DFT results

hexagonal ErZnIn (space group P6$_{3}$/mmc) by DFT (r2SCAN) => 5p-projected electron count per In site in the occupied bands 2.9, In 5p-band center vs. E$_{F}$ (occupied states) -2.29 eV
orthorhombic Ag$_{7}$Ga$_{2}$Al$_{2}$ (space group Imm2) by DFT (r2SCAN) => 3p-projected electron count per Al site in the occupied bands 2.5, Al 3p-band center vs. E$_{F}$ (occupied states) -3.67 eV
rhombohedral Ca$_{2}$LaMg$_{2}$In$_{2}$ (space group R$\bar{3}$m) by DFT (r2SCAN) => 5d-projected electron count per La site in the occupied bands 2.4, La 5d-band center vs. E$_{F}$ (occupied states) -1.57 eV, 4f-projected electron count per La site in the occupied bands 0.1, La 4f-band center vs. E$_{F}$ (occupied states) -0.99 eV, 5s-projected electron count per In site in the occupied bands 1.5, In 5s-band center vs. E$_{F}$ (occupied states) -5.60 eV
orthorhombic La$_{2}$Pd$_{3}$In$_{5}$ (space group Cmc2$_{1}$) by DFT (r2SCAN) => 5s-projected electron count per In site in the occupied bands 1.1, In 5s-band center vs. E$_{F}$ (occupied states) -5.53 eV, 5p-projected electron count per In site in the occupied bands 2.0, In 5p-band center vs. E$_{F}$ (occupied states) -2.58 eV